{"formula": "A15 Mo3Si", "sg": "Pm-3n", "xc": "rev-vdW-DF2", "DOS within ~0.4 eV of E_F [states/eV per atom]": 0.482}
{"formula": "In7As3Sb4", "sg": "C2/m", "case": "Hg_In defect (next to 1 As and 5 Sb), 1 in 21", "xc": "r²SCAN+SOC", "DOS within ~0.4 eV of E_F [states/eV per atom]": 0.473}
{"formula": "Rh2InSn", "sg": "I4/mmm", "case": "(100) surface, 6.5 Å film", "xc": "SCAN+rVV10", "DOS within ~0.2 eV of E_F [states/eV per atom]": 0.665}
{"formula": "Sc2Mo2BC2", "sg": "P1", "xc": "r²SCAN+D3(BJ)", "remark": "doubtful: it includes the strain energy of another functional's geometry", "E_f [eV atom⁻¹]": -0.46}
{"formula": "Li2TeI6", "sg": "R-3", "xc": "r²SCAN+D3(BJ)", "harmonic average of the effective mass of holes over crystal directions [m_0]": 1.308}
{"formula": "FrPbSb", "sg": "C2/m", "xc": "optB86b-vdW", "remark": "doubtful: it includes the strain energy of another functional's geometry", "E_f [eV atom⁻¹]": -0.31}
{"formula": "KBaBi", "case": "(11-20)-oriented slab, about 12 Å thick, with Rb for the outermost K", "xc": "DFT-LDA", "remark": "doubtful", "electron work function [eV]": 1.96}
{"formula": "Ca2MnBr6", "case": "free-standing 2D crystal", "xc": "r²SCAN+rVV10", "E_vac − E_CBM [eV]": 3.66}
{"formula": "Ba3Mg2Al7", "sg": "R-3m", "case": "Si_Al defect (6-fold site), 1 in 28", "xc": "r2SCAN meta-GGA", "lattice parameter along the a axis [Å]": 5.974, "c-axis lattice parameter [Å]": 28.68, "mean dopant–neighbour distance over the 6 closest atoms [Å]": 2.999, "lattice volume change on a per-atom basis [%]": -0.676}
{"formula": "tetragonal AgGaS2", "case": "Ge_S defect, 1 in 16", "xc": "DD-PBE0", "calculated occupied-unoccupied gap [eV]": 0.870}
{"formula": "KCrO2", "sg": "C2/m", "case": "Sn substituting for Cr, 1 in 8", "xc": "TASK", "maximum atom-resolved spin moment [Bohr magnetons]": 3.145}
{"formula": "K2Po (111)", "sg": "Fm-3m", "case": "4.8 Å film", "xc": "r2SCAN meta-GGA", "specific surface energy [J/m²]": 0.15}